Simulation summary

| crystal | space group | case | functional | remark | result |
|---|---|---|---|---|---|
| Ga1 In2 Mg6 | P6̄2m | (101̄0) face, thickness t = 6.9 Å | r²SCAN | doubtful: the k-mesh, or the interpolation on it, may be too coarse | density of states within about 0.2 eV of the Fermi level 0.211 states/eV per atom |
| As2 Au4 Ba1 | C2/m | (1 0 0) face, thickness t = 4.0 Å | HSE | doubtful | work function 3.81 eV |
| La4 Sc1 | I4/mmm | (1 0 1) face, thickness t = 10.7 Å | rMS-RPBEl | - | work function 2.70 eV |
| Cd1 O3 V1 | P1̄ | - | rev-vdW-DF2 | doubtful: the gap is so narrow that the bands may be crossed or inverted | calculated band gap 0.06 eV |
| Bi1 Sn2 Sr2 | - | slab model of the (110) surface, approximately 9 Å thick, indexed in the ordered unit cell, with Cd on the outermost Sn sites | HSE | - | calculated band gap 0.00 eV |
| Pt2PdSi4 | R-3m | neutral N interstitial, 28-atom cell, from the pure elements | MACE-MPA-0 (machine-learned potential) | doubtful | formation energy -0.08 eV |
| Au6 Bi5 In1 | R32 | - | vdW-DF-cx | doubtful: it includes the strain energy of another functional's geometry | formation energy -0.06 eV/atom |
| Be1 Cd2 Se1 Te2 | Imm2 | - | r2SCAN+D3(BJ) | doubtful: it includes the strain energy of another functional's geometry | formation energy -0.51 eV/atom |
| Br5 Ni1 Rb2 | I4mm | (1 0 0) face, thickness t = 18.6 Å | MACE-MPA-0 (machine-learned potential) | - | surface energy 0.08 J/m2 |
| Fe2 Ge2 Th1 | I4/mmm | neutral Th-site vacancy, 25 atoms per supercell | GGA-PBEsol | - | density of states within about 0.4 eV of the Fermi level 0.958 states/eV per atom |
| Ag3 S8 Ti3 | R3̄m | neutral Ag-site vacancy (6-fold site), 28 atoms per supercell | HSE | - | density of states within about 0.4 eV of the Fermi level 0.176 states/eV per atom |
| Al4 Cu4 S4 Se3 Te1 | P1 | - | r²SCAN | - | density 4.317 g/cm³; mean distance to the nearest neighbour 2.338 Å; lattice constant a 5.504 Å; lattice constant b 5.504 Å; lattice constant c 10.85 Å; mean distance from Se to its 4 nearest neighbours 2.411 Å |
| Cr1 N1 Ti1 | P4/nmm | - | HSE | - | density of states within about 0.4 eV of the Fermi level 0.394 states/eV per atom |
| Ag2 Au1 Sn1 | I4̄m2 | (1 0 0) face, thickness t = 6.5 Å | HSE | doubtful: it includes the strain energy of another functional's geometry | surface energy 0.74 J/m2 |
| S5 Si1 Y6 | C2/m | - | r²SCAN | - | lattice constant a 6.841 Å; lattice constant b 11.88 Å; lattice constant c 6.852 Å |
| As2 La1 Ni1 | P4/nmm | (1 0 0) face, thickness t = 7.9 Å | r²SCAN | - | surface energy 0.87 J/m2 |